- Ti2SiGe3 in C2, (100) surface, 8.6 Å film: DFT (PBEsol) electron work function 4.27 eV
- VNbS₄ in Cmmm, #65, (100) surface plane, thickness t = 12.3 Å: DFT (PBE) electron work function 5.01 eV
- CoFe in Cmme, #67, (001) surface plane, thickness t = 7.9 Å: WC electron work function 4.63 eV
- B1 lutetium monosulfide, (110) surface plane, thickness t = 9.4 Å: PBE+D3(BJ) electron work function 3.26 eV